| Crystal | Symmetry | Case | Theory | Remark | Result |
|---|---|---|---|---|---|
| anatase (TiO2) | - | Cr incorporated on the Ti sublattice (CrTi), spin state with total moment 2 μB for defect charge 0 and 3 μB for defect charge -1 | DFT-r2SCAN | this method missed its lab check | (0/1-) acceptor level above the valence band 1.45 eV; (0/1-) acceptor level below the conduction band 1.07 eV |
| TiAl | P4/mmm | Ar trapped at a vacancy of Al, Ar next to 4 Ti and 4 Al | PBEsol on rescaled r2SCAN geometries | not checked against measurements; run without spin, though r2SCAN would give the crystal moments | binding energy Eb between the vacancy and the Ar interstitial (zero-point vibrations omitted, positive if binding is favourable) 4.32 eV; zero-point-corrected vacancy binding energy E_bind of interstitial Ar (ZPE from r2SCAN, positive when binding is favorable) 4.34 eV |
| amorphous gallium-zinc oxide (5:1 Ga:Zn) | - | Ga atom (bonded to 5 O; to 6 O without the defect; 3.38 Å from the defect) at an O vacancy holding one H (charge +1; as H on metal; the missing O was bonded to 3 Ga; nearest metals Ga at 1.7 Å, Ga at 1.8 Å, Ga at 2.6 Å, Ga at 3.3 Å and Ga at 3.4 Å) | LAK on r2SCAN geometries | such values missed their lab check; a learned potential made the glass; includes a lasting rearrangement of the glass | C_Q (e²qQ/h) of ⁷¹Ga 24.3 MHz |
| Ca adatom on a free-standing 1T-SnS2 monolayer containing a single top-layer S vacancy | - | - | RPBE on r2SCAN+rVV10 geometries | the same calculation in r2SCAN+rVV10 missed its lab check | energy of the transition state for crossing the sheet, with the free atom as zero -2.87 eV; transition-state energy for passing through the sheet, relative to an adatom on the pristine sheet 0.42 eV |